First-principles data

We ran HSE06 on cubic TbB12 (terbium dodecaboride) [Fm-3m, No. 225] (remark: doubtful: differences from other cells or methods may come from unequal k-meshes, smearings or other settings) and found that its spin polarization near the Fermi level is -64.67 %.
We ran HSE12s on a neutral vacancy on the Zr sublattice in tetragonal Fe4ZrCaSi4 [P4/mmm, No. 123] (simulation box of 40 atoms) and found that its spin polarization near the Fermi level is -8.98 % and its maximum atom-resolved spin moment is 2.871 μB.
When Au substituting for Ni (site 2 of 2) in Pt2Ni3Cu5 [P-6m2] (16.7% Au) is calculated with PBEsol (remark: doubtful), the spin polarization near the Fermi level is -14.45 % and the net spin magnetisation per cell is 0.883 μB.
When the L12 Sn3U (111) surface (7.9 Å thin film) is calculated with LDA (remark: not the ground state), the spin polarization near the Fermi level is 62.06 % and the maximum atom-resolved spin moment is 2.186 μB.
When a neutral Pd-on-Cm substitution in cubic CmPd3 [Pm-3m, No. 221] (simulation box of 32 atoms) is calculated with AM05, the spin polarization near the Fermi level is 0.91 %, the net spin magnetisation per cell is 7.495 μB and the maximum atom-resolved spin moment is 6.678 μB.
We ran PBEsol on a Zn-on-Mn substitution in cubic AlFe2Mn [Fm-3m, No. 225] (substitution level 1/8) (remark: not the ground state; doubtful: two programs disagree under PBEsol) and found that its spin polarization near the Fermi level is 55.87 % and its net spin magnetisation per cell is 11.95 μB.
When a vanadium-on-Ni substitution in Cu3Au-type SnNi3 (substitution level 1/24) is calculated with HSEsol, the spin polarization near the Fermi level is 15.50 % and the maximum atom-resolved spin moment is 1.802 μB.
When Ni substituting for Mo in D019 MoCo3 [P63/mmc] (1 in 6) is calculated with PBEsol, the spin polarization near the Fermi level is -14.95 %, the net spin magnetisation per cell is 11.1 μB and the maximum atom-resolved spin moment is 0.856 μB.
When a Mn-on-Ni substitution in orthorhombic InNiZrSe3 [Cmcm, No. 63] (substitution level 1/6) is calculated with r²SCAN (remark: doubtful), the spin polarization near the Fermi level is 12.05 %, the net spin magnetisation per cell is 5.041 μB and the maximum atom-resolved spin moment is 4.076 μB.
When a La-on-Y substitution in orthorhombic Mn2YPN [Cmcm, No. 63] (substitution level 1/6) is calculated with PBEsol (remark: doubtful: the cells may be in different spin or electronic states, so their differences needn't come from the stated change), the spin polarization near the Fermi level is -4.18 %, the net spin magnetisation per cell is 2.156 μB and the maximum atom-resolved spin moment is 0.972 μB.
When the tetragonal Cu4NiRh (110) surface [P4/mmm, No. 123] (5.4 Å thin film) is calculated with mBEEF, the spin polarization near the Fermi level is -46.26 % and the maximum atom-resolved spin moment is 0.847 μB.
We ran PBEsol on the monoclinic Zn6Cu2Mn (010) surface [C2/m, No. 12] (3.8 Å thin film) (remark: not the ground state; doubtful) and found that its spin polarization near the Fermi level is -21.97 %.